Calculated properties

Within B3LYP, cadmium oxide in Fm-3m is found to have a TO phonon at Γ of 227 cm⁻¹. As measured, CdO (Fm-3m) has a zone-centre TO phonon of 32.5 meV.
Within r2SCAN+D4, zinc-blende ZnSe in F-43m is found to have a TO phonon at Γ of 208 cm⁻¹. In experiments on ZnSe (F-43m), the zone-centre TO phonon is 213 cm⁻¹.
cadmium chloride in R-3m was studied in r2SCAN+rVV10 (remark: the highest polar mode's), where its TO phonon at Γ equals 208 cm⁻¹.
NaI in Fm-3m was studied in revPBE+D3, where its TO phonon at Γ equals 135 cm⁻¹. In the lab, NaI (Fm-3m) shows a zone-centre TO phonon of 117 cm⁻¹ (infrared reflectivity oscillator fit).
Within optB88-vdW, rock-salt calcium sulfide in Fm-3m is found to have a TO phonon at Γ of 229 cm⁻¹. In experiments on it, the zone-centre TO phonon is 229 cm⁻¹.
Within r2SCAN+U, Sc3CrO6 in R-3 (remark: the highest polar mode's) is found to have a TO phonon at Γ of 635 cm⁻¹.
Within optB86b-vdW, B1 rubidium chloride is found to have a TO phonon at Γ of 123 cm⁻¹. As measured, RbCl (Fm-3m) has a zone-centre TO phonon of 116 cm⁻¹ (infrared reflectivity oscillator fit).
indium monotelluride-II was studied in LAK, where its TO phonon at Γ equals 57.5 cm⁻¹.
zircon-type LuVO4 in I41/amd was studied in B3LYP (remark: the highest polar mode's), where its TO phonon at Γ equals 812 cm⁻¹.
Within HSEsol, delafossite copper indium oxide (remark: the highest polar mode's) is found to have a TO phonon at Γ of 638 cm⁻¹.
Within r²SCAN, cubic niobium carbide is found to have a TO phonon at Γ of 511 cm⁻¹. In experiments on NbC (Fm-3m), the zone-centre TO phonon is 17 THz (zone-centre optical mode, TO and LO not distinguished).
cryolite-type potassium hexafluoroyttrate in P21/c was studied in r2SCAN+D3 (remark: the highest polar mode's), where its TO phonon at Γ equals 418 cm⁻¹.
delafossite LaCuO2 was studied in r2SCAN+rVV10 (remark: the highest polar mode's), where its TO phonon at Γ equals 625 cm⁻¹.
Within PBE+D3, CsCl-type cesium iodide is found to have a TO phonon at Γ of 57.9 cm⁻¹. When it is measured, the zone-centre TO phonon is 62 cm⁻¹ (infrared reflectivity oscillator fit).
zinc-blende HgSe in F-43m was studied in LAK, where its TO phonon at Γ equals 96.2 cm⁻¹. As measured, HgSe (F-43m) has a zone-centre TO phonon of 121 cm⁻¹ (cubic).
Within HSE06+D3, orthorhombic cesium sulfate (remark: the highest polar mode's) is found to have a TO phonon at Γ of 1169 cm⁻¹.
gamma-CuBr in F-43m was studied in HSE06+D3, where its TO phonon at Γ equals 149 cm⁻¹. Experiment gives it a zone-centre TO phonon of 17.4 meV (γ).
neodymium zirconate in Fd-3m was studied in PBE0 (remark: the highest polar mode's), where its TO phonon at Γ equals 503 cm⁻¹.
Within LAK, rock-salt titanium nitride in Fm-3m is found to have a TO phonon at Γ of 523 cm⁻¹.
bismuth telluroiodide in P3m1 was studied in PBE+D3 (remark: the highest polar mode's), where its TO phonon at Γ equals 151 cm⁻¹.
Within PBE+D3, rock-salt potassium chloride is found to have a TO phonon at Γ of 144 cm⁻¹. Experiment gives it a zone-centre TO phonon of 142 cm⁻¹ (infrared reflectivity oscillator fit).
NaCl-type potassium bromide was studied in RPBE, where its TO phonon at Γ equals 82.9 cm⁻¹. Experimentally, it has a zone-centre TO phonon of 113.6 cm⁻¹ (300 K).
Within HSE06, Mg2Si in Fm-3m is found to have a TO phonon at Γ of 282 cm⁻¹. In experiments on it, the zone-centre TO phonon is 267 cm⁻¹ (fluorite, infrared-active F1u mode).
zinc-blende copper(I) chloride in F-43m was studied in LAK, where its TO phonon at Γ equals 120 cm⁻¹. When it is measured, the zone-centre TO phonon is 156 cm⁻¹.